Simulation summary

Compound & Symmetry & System & Method & Remark & Result \\
\hline
Al8 As1 Sb7 & P3m1, No. 156 & Cd at the Al position (Cd_Al) (site 6 of 8), 1/32 substitution & DD-r2SCANH & doubtful & theoretical widest gap near the Fermi level 0.716 eV; net spin moment of the cell 0.000 μB; largest spin moment on one atom 0.000 μB \\
Al1 Cd1 S1 Sb1(112̄0) surface & R3m, No. 160 & 8.5 Å thick layer & DFT-HSE06 & - & theoretical band gap 2.10 eV \\